First-principles data

crystal & space group & method & remark & result \\
\hline
Pb$_{2}$Ba$_{2}$P$_{2}$O & I4/mmm, no. 139 & GAM & - & elastic stiffness coefficient c$_{44}$ 18.85 GPa; Poisson's ratio (Voigt–Reuss–Hill average) 0.262; v$_{L}$ (polycrystal) 3.437 km s⁻¹; transverse wave speed c$_{T}$ in a polycrystalline solid 1.952 km s⁻¹; Debye temperature (elastic) 208.5 K \\
Cu$_{5}$V$_{3}$ & Amm2, no. 38 & r²SCAN+D3(BJ) & doubtful: it includes the strain energy of another functional's geometry & enthalpy of formation 0.15 eV per atom \\